First-principles data

r2SCAN predicts that MnCu3 (I4/mmm) has a modulus of rigidity of 57.4 GPa, a modulus of elasticity in tension of 151 GPa, a negative ratio of transverse to axial strain of 0.32, a ρ_calc of 8.32 g cm⁻³, an inverse volume compressibility of 140 GPa and a universal elastic anisotropy index of 2.0.
r²SCAN+rVV10 gives Cs2AgSbCl6 double perovskite (Fm-3m) a modulus of rigidity of 12.5 GPa, a modulus of elasticity in tension of 33.1 GPa, a negative ratio of transverse to axial strain of 0.33, a ρ_calc of 3.93 g cm⁻³, an inverse volume compressibility of 32.3 GPa and a universal elastic anisotropy index of 0.33.
r2SCAN gives MoWV (I4mm) a modulus of rigidity of 115 GPa, a modulus of elasticity in tension of 301 GPa, a negative ratio of transverse to axial strain of 0.31, a ρ_calc of 12.3 g cm⁻³, an inverse volume compressibility of 265 GPa and a universal elastic anisotropy index of 0.30.
r2SCAN predicts that Tm5Pd2In4 (Pbam) has a modulus of rigidity of 40.5 GPa, a modulus of elasticity in tension of 103 GPa, a negative ratio of transverse to axial strain of 0.28, a ρ_calc of 9.85 g cm⁻³, an inverse volume compressibility of 76.9 GPa and a universal elastic anisotropy index of 0.41.
r2SCAN predicts that Sn5Rh3Ho2 (Cmc21) has a modulus of rigidity of 44.9 GPa, a modulus of elasticity in tension of 119 GPa, a negative ratio of transverse to axial strain of 0.32, a ρ_calc of 9.83 g cm⁻³, an inverse volume compressibility of 111 GPa and a universal elastic anisotropy index of 0.15.
In experiments on MoNaK2F6 (Fm-3m), the density is 3.2 g/cm³ (elpasolite, powder). r²SCAN+U predicts that MoNaK2F6 (Fm-3m) has a modulus of rigidity of 25.1 GPa, a modulus of elasticity in tension of 64.0 GPa, a negative ratio of transverse to axial strain of 0.28, a ρ_calc of 3.37 g cm⁻³, an inverse volume compressibility of 48.1 GPa and a universal elastic anisotropy index of 1.1.
r2SCAN predicts that V5Ge2Si (I4/mcm) has a modulus of rigidity of 120 GPa, a modulus of elasticity in tension of 284 GPa, a negative ratio of transverse to axial strain of 0.19, a ρ_calc of 6.62 g cm⁻³, an inverse volume compressibility of 153 GPa and a universal elastic anisotropy index of 0.11.
r2SCAN gives CuPd3Mg4 (R-3m) a modulus of rigidity of 31.7 GPa, a modulus of elasticity in tension of 85.8 GPa, a negative ratio of transverse to axial strain of 0.35, a ρ_calc of 6.37 g cm⁻³, an inverse volume compressibility of 96.0 GPa and a universal elastic anisotropy index of 4.5.
r2SCAN gives GaEuGe (P63/mmc) a modulus of rigidity of 43.5 GPa, a modulus of elasticity in tension of 104 GPa, a negative ratio of transverse to axial strain of 0.19, a ρ_calc of 7.04 g cm⁻³, an inverse volume compressibility of 52.8 GPa and a universal elastic anisotropy index of 0.52.
r2SCAN predicts that IrV (Cmcm) has a modulus of rigidity of 137 GPa, a modulus of elasticity in tension of 355 GPa, a negative ratio of transverse to axial strain of 0.30, a ρ_calc of 14.8 g cm⁻³, an inverse volume compressibility of 294 GPa and a universal elastic anisotropy index of 0.28.
r2SCAN predicts that CaMgCu2P2 (P-3m1) has a modulus of rigidity of 46.9 GPa, a modulus of elasticity in tension of 119 GPa, a negative ratio of transverse to axial strain of 0.27, a ρ_calc of 4.20 g cm⁻³, an inverse volume compressibility of 79.5 GPa and a universal elastic anisotropy index of 1.6.
r2SCAN predicts that V2CuZn (Pmma) has a modulus of rigidity of 60.5 GPa, a modulus of elasticity in tension of 161 GPa, a negative ratio of transverse to axial strain of 0.33, a ρ_calc of 7.45 g cm⁻³, an inverse volume compressibility of 161 GPa and a universal elastic anisotropy index of 1.5.
r2SCAN gives Bi2Cu2HfO4S2 (I4/mmm) a modulus of rigidity of 55.9 GPa, a modulus of elasticity in tension of 146 GPa, a negative ratio of transverse to axial strain of 0.30, a ρ_calc of 8.89 g cm⁻³, an inverse volume compressibility of 121 GPa and a universal elastic anisotropy index of 0.69.
r2SCAN predicts that CuNiBa2N (P4/mmm) has a modulus of rigidity of 28.3 GPa, a modulus of elasticity in tension of 73.0 GPa, a negative ratio of transverse to axial strain of 0.29, a ρ_calc of 5.90 g cm⁻³, an inverse volume compressibility of 55.5 GPa and a universal elastic anisotropy index of 1.8.
r²SCAN+U gives Mn3Mg2O8 (Pmn21) a modulus of rigidity of 72.5 GPa, a modulus of elasticity in tension of 188 GPa, a negative ratio of transverse to axial strain of 0.30, a ρ_calc of 4.29 g cm⁻³, an inverse volume compressibility of 152 GPa and a universal elastic anisotropy index of 0.96.
r2SCAN gives CuCaSrSi3 (Fmmm) a modulus of rigidity of 55.3 GPa, a modulus of elasticity in tension of 131 GPa, a negative ratio of transverse to axial strain of 0.19, a ρ_calc of 3.56 g cm⁻³, an inverse volume compressibility of 67.3 GPa and a universal elastic anisotropy index of 0.56.
r2SCAN predicts that Mg2Ni6C (Fm-3m) has a modulus of rigidity of 80.4 GPa, a modulus of elasticity in tension of 209 GPa, a negative ratio of transverse to axial strain of 0.30, a ρ_calc of 6.94 g cm⁻³, an inverse volume compressibility of 173 GPa and a universal elastic anisotropy index of 0.52.
r²SCAN+U predicts that In2Co3O8 (C2/m) has a modulus of rigidity of 76.1 GPa, a modulus of elasticity in tension of 203 GPa, a negative ratio of transverse to axial strain of 0.33, a ρ_calc of 6.55 g cm⁻³, an inverse volume compressibility of 200 GPa and a universal elastic anisotropy index of 0.70.
r²SCAN+rVV10 gives C10H10N2O3 (P-1) a modulus of rigidity of 8.7 GPa, a modulus of elasticity in tension of 23.0 GPa, a negative ratio of transverse to axial strain of 0.33, a ρ_calc of 1.63 g cm⁻³, an inverse volume compressibility of 17.7 GPa and a universal elastic anisotropy index of 7.5.
r2SCAN predicts that AlFe4Ti3 (P4/mmm) has a modulus of rigidity of 114 GPa, a modulus of elasticity in tension of 288 GPa, a negative ratio of transverse to axial strain of 0.26, a ρ_calc of 6.62 g cm⁻³, an inverse volume compressibility of 204 GPa and a universal elastic anisotropy index of 0.28.
r²SCAN+rVV10 gives Sr6Sb3P (P21/c) a modulus of rigidity of 13.9 GPa, a modulus of elasticity in tension of 36.3 GPa, a negative ratio of transverse to axial strain of 0.31, a ρ_calc of 3.97 g cm⁻³, an inverse volume compressibility of 30.8 GPa and a universal elastic anisotropy index of 0.57.
r²SCAN+rVV10 gives C14H8N2O6U (P-1) a modulus of rigidity of 12.8 GPa, a modulus of elasticity in tension of 33.1 GPa, a negative ratio of transverse to axial strain of 0.29, a ρ_calc of 2.68 g cm⁻³, an inverse volume compressibility of 13.6 GPa and a universal elastic anisotropy index of 23.
r2SCAN gives In2Au6Ag (P42/mnm) a modulus of rigidity of 20.6 GPa, a modulus of elasticity in tension of 58.7 GPa, a negative ratio of transverse to axial strain of 0.42, a ρ_calc of 15.4 g cm⁻³, an inverse volume compressibility of 126 GPa and a universal elastic anisotropy index of 1.0.
r2SCAN gives Ca3LaNi8 (R3m) a modulus of rigidity of 37.5 GPa, a modulus of elasticity in tension of 100 GPa, a negative ratio of transverse to axial strain of 0.33, a ρ_calc of 6.59 g cm⁻³, an inverse volume compressibility of 101 GPa and a universal elastic anisotropy index of 0.28.